DFT results

In1 Ni4 Zr1 [F-43m, no. 216], aluminum at the indium position, 1/4 substitution | PBEsol+DMFT | largest lasting magnetic moment of any d shell in the paramagnetic regime 0.086 μB | highest instantaneous on-site magnetic moment of the d electrons 1.022 μB
Al1 Pd4 Sc5 [P4/mmm, no. 123], (101) surface plane, film thickness 9.7 Å | v2-sregTM | DOS within ~0.2 eV of EF 0.785 states/eV per atom
Mo2SSeTe2 [C2/m] | PET-MAD-S 1.6+D3(BJ) (machine-learned potential) | bulk modulus B0 39 GPa
Lu1 O3 V1 [Pnma, no. 62], (001) surface plane, film thickness 10.3 Å | WC | E_vac − EF 3.3 eV
La1 Se1 Sn1 [P4/nmm, no. 129] | HSEsol | DOS within ~0.4 eV of EF 0.358 states/eV per atom
Al4 Cu1 Ni1 Ru4 [P4/m, no. 83] | PET-OMat-S (machine-learned potential) | formation energy per atom -0.4 eV atom⁻¹
Pd9AgSn2 [P4/mmm], neutral C interstitial, 24-atom cell, from the pure elements | r²SCAN | ΔEf 1.4 eV
At2 Cd1, neutral missing astatine atom in a sheet, 36-atom host supercell, At-rich regime | PET-MAD-S 1.6 (machine-learned potential) | ΔEf 1.3 eV
Al3 Fe4 Ta1 [P4/mmm, no. 123], neutral tantalum antisite on the aluminum site (next to 5 Al, 8 Fe and 1 Ta), pure-element reservoirs, 32-atom supercell | r²SCAN (remark: doubtful: the cells may be in different spin or electronic states, so their differences needn't come from the stated change) | ΔEf -0.4 eV
In2 Pd9 Ta1 [I4/mmm, no. 139] | HSE06 | DOS within ~0.4 eV of EF 0.197 states/eV per atom
In2 Sr2 Zn1 [C2/m, no. 12], magnesium at the zinc position, 1/6 substitution | HISS | DOS within ~0.4 eV of EF 0.547 states/eV per atom
Lu2 Mo1 O6 [I-42m, no. 121], zirconium at the lutetium position, 1/8 substitution | LDA | total magnetization of the cell 0.997 μB | maximum local spin moment 0.519 μB
F6 Pb2 Sr1 [Immm, no. 71] | sX-LDA | theoretical energy gap 5.7 eV
B2 Ta3 [P4/mbm, no. 127], sodium at the tantalum position (12-fold site), 1/18 substitution | SCAN (remark: doubtful: it includes the strain energy of another functional's geometry) | substitution energy E_sub 4.1 eV
Co5 Mn3 Ni2 [P4mm, no. 99] | MEAM (force field) (remark: not the ground state) | VRH shear modulus G 69.40 GPa | Hill-averaged Young's modulus 184.4 GPa | elastic tensor component C11 293.0 GPa | elastic tensor component C12 102.0 GPa | elastic tensor component C13 146.0 GPa | elastic tensor component C33 240.7 GPa
Ag1 Ca2 N1 [Cmcm, no. 63], (001) surface plane, film thickness 4.9 Å | r2SCAN+D3(BJ) (remark: doubtful) | E_vac − EF 2.6 eV
zirconium fluoride (ZrF4) [Ccce, no. 68], atomically thin sheet, 1 ML | PET-OMat-S+D3(BJ) (machine-learned potential) | cleaving energy 0.3 J m-2
Au2 Mg4 Zn1 [R-3m, no. 166], tin at the zinc position, 1/7 substitution | LDA | DOS within ~0.4 eV of EF 0.302 states/eV per atom
gadolinium fluorosulfide (GdSF) [P4/nmm, no. 129], neutral interstitial lithium atom, 24-atom supercell | HSE06 (remark: doubtful) | maximum local spin moment 6.871 μB
Al1 Ga4 Sb5 [I-4, no. 82], (100) surface plane, film thickness 14.5 Å | r²SCAN (remark: doubtful: it includes the strain energy of another functional's geometry) | specific surface energy 0.8 J m-2
Fe1 Ir8 [I4/mmm, no. 139], (100) surface plane, film thickness 8.1 Å | GGA-PBEsol | net magnetic moment μ 0.2 μB/atom
Au1 In3 Rh2 Y3 [P-62m, no. 189] | GGA-PBEsol | bulk modulus B0 104 GPa
N2 Nb1 Zr1 [P63mc, no. 186] | HSE06 | bulk modulus B0 295 GPa
Cd1 S1 Se2 Zn2 [I-4m2, no. 119], (100) surface plane, film thickness 10.0 Å | SCAN+rVV10 | electron affinity χ 4.0 eV
Ag6 Ca5 Sr1 [P2/m, no. 10], neutral strontium antisite on the calcium site (site 2 of 3), 24-atom supercell | HSE06 | DOS within ~0.4 eV of EF 0.592 states/eV per atom
Cs2Rb2HgBi2 [R-3m], (11-20) surface, 12.7 Å film | HSE06 | mean distance to the closest neighbouring atom 3.342 angstrom | vertical distance between the film's topmost and bottommost nuclei 10.06 angstrom | separation of the closest pair of atoms 2.756 angstrom
B4 Co2 Ta1 [Immm, no. 71], (100) surface plane, film thickness 7.6 Å | BEEF-vdW | E_vac − EF 5.4 eV
Au2 Mg1 Mn1, (110)-oriented slab, with a thickness of about 9 Å | PBEsol+DMFT | largest lasting magnetic moment of any d shell in the paramagnetic regime 3.847 μB | highest instantaneous on-site magnetic moment of the d electrons 3.912 μB
Ag4 Mg1 Pd5 [P4/mmm, no. 123], (101) surface plane, film thickness 12.3 Å | HISS | DOS within ~0.2 eV of EF 0.167 states/eV per atom
MnTeMoO6 [P21212], sheet, 2 layers | r2SCAN+rVV10 (remark: not the ground state) | valence band maximum below the vacuum level 6.4 eV
Al4 Ir5 Mo1 [P4/mmm, no. 123], neutral missing molybdenum atom, pure-element reservoirs, 40-atom supercell | PET-OMat-S (machine-learned potential) | ΔEf 3.0 eV
SnMoTe4 [P-6m2], neutral Sn-on-Te antisite (next to 3 Sn), 24-atom cell, from the pure elements | PET-MAD-S 1.6 (machine-learned potential) (remark: doubtful: it includes the strain energy of another functional's geometry) | ΔEf -0.1 eV